Crystal; Space group; Theory; DOS near E_F (about ±0.4 eV) [states/eV per atom]
Pd₃In; No. 221; DFT (LDA); 0.788